Computed values

Q: What does GGA-PBEsol give for CdGa2O4 [R3m, rhombohedral] (under +1.5% shear between [1-100] and [0001])?
A: The energy difference ΔE with respect to the unstrained lattice is -0.092 meV/atom and the σ_shear is -0.057 GPa.

Task: estimate the vdW-DF-cx result for LiSbTe2 [P-3m1, trigonal] (-3% [0001] uniaxial strain, lateral dimensions fixed).
Answer: energy difference ΔE with respect to the unstrained lattice 4.821 meV/atom and longitudinal stress in uniaxial tension (+) or compression (−) -1.880 GPa

Task: estimate the r²SCAN result for GeSi2O6 [C222, orthorhombic] ((100) plane strained biaxially by +3.6%, remaining dimensions unchanged).
Answer: energy difference ΔE with respect to the unstrained lattice 31.60 meV/atom and mean in-plane stress (negative in compression) 9.244 GPa

Task: estimate the PBE+D3(BJ) result for ordered GaTe0.5Se0.5 [R3m, rhombohedral] (+1% equibiaxial strain in (0001)).
Answer: energy difference ΔE with respect to the unstrained lattice 1.414 meV/atom and mean in-plane stress (negative in compression) 0.856 GPa

Task: estimate the CHGNet 0.3.0 (machine-learned potential) result for Ni (+0.8% equibiaxial strain in (111)).
Answer: energy difference ΔE with respect to the unstrained lattice 1.584 meV/atom and mean in-plane stress (negative in compression) 2.763 GPa

Q: What does LDA give for AuCuSn2 [P-3m1] (+3% uniaxial strain along [0001]) (remark: doubtful)?
A: The energy difference ΔE with respect to the unstrained lattice is 7.485 meV/atom.

Task: estimate the GFN1-xTB (tight binding) result for In3P2As [Cm, monoclinic] (-1% equibiaxial strain in (001)).
Answer: energy difference ΔE with respect to the unstrained lattice 1.676 meV/atom and mean in-plane stress (negative in compression) -0.996 GPa

Q: What does MACE-MPA-0 (machine-learned potential) give for WMoN2 [Cc] (-2% biaxial strain in the (001) plane) (remark: doubtful)?
A: The energy difference ΔE with respect to the unstrained lattice is 25.24 meV/atom and the mean in-plane stress (negative in compression) is -21.51 GPa.

Task: estimate the GGA-PBEsol result for calcite-type AlBO3 [R-3c] (+1.5% biaxial strain in the (0001) plane).
Answer: energy difference ΔE with respect to the unstrained lattice 6.042 meV/atom and mean in-plane stress (negative in compression) 8.453 GPa

Q: What does GFN1-xTB (tight binding) give for VN [P63/mmc, hexagonal] (+1.5% equibiaxial strain in (0001))?
A: The energy difference ΔE with respect to the unstrained lattice is 3.335 meV/atom and the mean in-plane stress (negative in compression) is 3.438 GPa.

Q: What does PET-OMat-S+D3(BJ) (machine-learned potential) give for wurtzite CuCl [P63mc, hexagonal] (+2% [1-100] uniaxial strain, lateral dimensions fixed)?
A: The energy difference ΔE with respect to the unstrained lattice is 1.619 meV/atom and the longitudinal stress in uniaxial tension (+) or compression (−) is 1.374 GPa.

Q: What does PET-OMat-S+D3(BJ) (machine-learned potential) give for ordered W0.5Mo0.5STe [P3m1, trigonal] ((0001) plane strained biaxially by +4.5%, remaining dimensions unchanged)?
A: The energy difference ΔE with respect to the unstrained lattice is 55.40 meV/atom and the mean in-plane stress (negative in compression) is 8.719 GPa.